## SrMnF4 [I41/a], (001) surface, ending in 2 F over SrMn
r2SCAN+U results
outer atoms move out from slab middle (F): -0.12 Å

## monoclinic Ga$_4$O$_8$Ti [#12], titanium-on-gallium antisite defect, site 4i at 0.24 0 0.64
r2SCAN with HSE06 band edges results
remark: further charges may be stable
unpaired electrons (charge +1): 0.00
unpaired electrons (charge 0): 1